Simulation summary

## orthorhombic SnRhCuSe4 (space group #74)
GW (G0W0 from r2SCAN) results
calculated widest band gap in the vicinity of the Fermi level: 0.624 eV
calculated energy gap between occupied and unoccupied states: 0.624 eV

## orthorhombic CrGe2 (space group #62), (001)-oriented surface, 16.3 Å thick layer
DFT (PBEsol) results
magnetic moment: 0.2 μ_B/atom

## rutile germanium dioxide (space group #136), Co_Ge, 1 out of 8
r2SCAN meta-GGA results
net spin magnetisation per cell: 1 Bohr magnetons
largest on-site spin moment: 0.773 Bohr magnetons

## tetragonal W3Nb5 (space group #123)
DFT (PBEsol) results
remark: without LO-TO splitting
maximum zone-center phonon frequency (no LO-TO splitting): 253 cm-1

## orthorhombic In5AlRh2Y6Ge4 (space group #38)
DFT (PBEsol) results
density of states N(E) averaged over approximately EF ± 0.4 eV: 0.336 states/eV per atom
ΔE_mix vs. P-62m Y3RhAl3Ge2 and P-62m Y3RhIn3Ge2: 0.733 meV per atom

## tetragonal Ni2MnW (space group #139)
PET-OMat-S (machine-learned potential) results
lowest optical phonon frequency at Γ (imaginary shown as negative): 166.8 cm-1

## monoclinic Ga2Cu7Ca3 (space group #12), V_Ca^× (20-fold site), pure-element reservoirs, 36-atom supercell
HSE06 hybrid DFT results
remark: doubtful: it includes the strain energy of another functional's geometry
energy of formation: 1.2 eV

## Sc4AgAl3 (space group Pmmm), neutral Sc vacancy (next to 2 Ag and 6 Al), 32-atom cell
HSE06 hybrid DFT results
density of states N(E) averaged over approximately EF ± 0.4 eV: 0.460 states/eV per atom

## tetragonal Ni4Pd3Co (space group #139)
DFT (PBEsol) results
magnetic moment: 0.7 μ_B/atom

## hexagonal AgAu3 (space group #194), V_Ag^×, silver-rich, 24 atoms/cell
DFT (PBEsol) results
energy of formation: 0.9 eV

## monoclinic Mo5S3Se7 (space group #8)
rVV10 results
remark: without LO-TO splitting
maximum zone-center phonon frequency (no LO-TO splitting): 400 cm-1

## trigonal GaIn5As6 (space group #156), V_In^× (site 4 of 5), pure-element reservoirs, 36-atom supercell
r2SCAN meta-GGA results
remark: doubtful
energy of formation: 3.7 eV

## NbCo2Al3 (space group P4/mmm), (110) surface, 4.0 Å film
PBEsol+DMFT results
largest long-lived d-shell local moment in the paramagnetic state: 0.368 Bohr magnetons
max. instantaneous d moment: 1.757 Bohr magnetons
quasiparticle mass renormalisation: 1.584

## orthorhombic Mg3Sr4 (space group #65), Ag_Mg, 1 out of 12
PET-OMat-S (machine-learned potential) results
energy of substitution: 0.0 eV

## orthorhombic GaAl2CuIr4 (space group #42)
r2SCAN-L results
density of states N(E) averaged over approximately EF ± 0.4 eV: 0.376 states/eV per atom

## Hf2GaN (space group P63/mmc), (10-10) surface, 5.5 Å film
rev-vdW-DF2 results
work function: 4.3 eV